Ag$_{5}$PS$_{4}$Cl$_{2}$ [Amm2], +1% uniaxial strain along [001] by PBEsol → distance from Ag to its farthest first-shell neighbor 2.597 Å, strain averaged over the two transverse directions -0.357 %
KY$_{2}$AgO$_{4}$ [C2/m], -2.4% biaxial strain in the (010) plane by PBEsol → distance from Ag to its farthest first-shell neighbor 2.641 Å, strain along the (010) plane normal 1.599 %
AgCu2Sn [Pmm2] by PBEsol → distance from Ag to its farthest first-shell neighbor 3.025 Å
Ag$_{5}$CuSn$_{2}$ [Pm], -3.6% uniaxial strain along [001] by PBE → distance from Ag to its farthest first-shell neighbor 3.118 Å, strain averaged over the two transverse directions 1.293 %
AgIn$_{4}$AuSn$_{4}$ [C2], +2.4% biaxial strain in the (010) plane by PBEsol → distance from Ag to its farthest first-shell neighbor 2.899 Å, strain along the (010) plane normal -4.428 %
AgAl [Pmmn], +1.2% biaxial strain in the (010) plane by PBE → distance from Ag to its farthest first-shell neighbor 3.136 Å, strain along the (010) plane normal -1.607 %
Ag$_{3}$Zn$_{3}$Sn$_{2}$ [Pmm2] by PBE → distance from Ag to its farthest first-shell neighbor 3.343 Å
Ag2ClBr [Imma], +1.2% biaxial strain in the (001) plane by PBE → distance from Ag to its farthest first-shell neighbor 2.930 Å, strain along the (001) plane normal -1.632 %
Ag7Cu5Sn3Sb [Pmm2] by PBE → distance from Ag to its farthest first-shell neighbor 3.403 Å
AgInClBr [Amm2] by rev-vdW-DF2 → distance from Ag to its farthest first-shell neighbor 2.860 Å
Ag$_{3}$AuCu$_{2}$Sn$_{2}$ [Pm], -1.5% biaxial strain in the (010) plane by PBEsol → distance from Ag to its farthest first-shell neighbor 3.059 Å, strain along the (010) plane normal 2.096 %
Ag3Sb [Pmm2], -2% biaxial strain in the (100) plane by r2SCAN → distance from Ag to its farthest first-shell neighbor 3.298 Å, strain along the (100) plane normal 3.412 %
Ag$_{3}$Cu$_{3}$Bi$_{2}$ [Pmm2], -3% biaxial strain in the (001) plane by PBE → distance from Ag to its farthest first-shell neighbor 3.465 Å, strain along the (001) plane normal 4.789 %
Ag$_{5}$In$_{3}$Sb$_{4}$ [Pmm2], +1.6% biaxial strain in the (001) plane by PBEsol → distance from Ag to its farthest first-shell neighbor 3.370 Å, strain along the (001) plane normal -2.439 %
Mn$_{3}$Ni$_{2}$AgP$_{3}$ [Amm2] by PBEsol → distance from Ag to its farthest first-shell neighbor 2.823 Å
LiAg$_{3}$O$_{2}$ [Ibam], +2.25% biaxial strain in the (001) plane by PBEsol → distance from Ag to its farthest first-shell neighbor 2.125 Å, strain along the (001) plane normal -1.447 %
Na$_{4}$AgAlSn$_{2}$ [C2/m], +2% uniaxial strain along [001] by PBEsol → distance from Ag to its farthest first-shell neighbor 2.832 Å, strain averaged over the two transverse directions -0.475 %
Ag$_{3}$Cu$_{3}$Sn$_{2}$ [Pmm2], -2% biaxial strain in the (001) plane by PBEsol → distance from Ag to its farthest first-shell neighbor 3.101 Å, strain along the (001) plane normal 3.211 %
Ag5Ti2F13 [C2/m], +0.5% biaxial strain in the (001) plane by PBEsol → distance from Ag to its farthest first-shell neighbor 2.691 Å, strain along the (001) plane normal -0.651 %
YAgSTe [Pmm2], +1% biaxial strain in the (001) plane by r2SCAN → distance from Ag to its farthest first-shell neighbor 2.916 Å, strain along the (001) plane normal -0.953 %
PdAg2 [Immm], at 9 GPa by PBE → distance from Ag to its farthest first-shell neighbor 2.837 Å, relative volume change -6.397 %
AgAlOSe [Pmm2], at 2 GPa by PBE+D3(BJ) → distance from Ag to its farthest first-shell neighbor 2.901 Å, relative volume change -13.58 %
AgNiCu$_{2}$Al$_{4}$ [Pmmm], +4.5% biaxial strain in the (001) plane by PBE → distance from Ag to its farthest first-shell neighbor 3.133 Å, strain along the (001) plane normal -7.562 %
Lu$_{4}$Ag$_{2}$LiCuS$_{8}$ [Cm], -1.5% biaxial strain in the (001) plane by PBEsol → distance from Ag to its farthest first-shell neighbor 2.539 Å, strain along the (001) plane normal 1.225 %